CHCF2 adsorbed on Ir(111) / rev-vdW-DF2 / nearest surface Ir distance from adsorbate C 2.08 Å / d(C–H) in the adsorbate 1.10 Å / intramolecular C–C bond length of the adsorbed species 1.49 Å / d(C–F) in the adsorbate 1.38 Å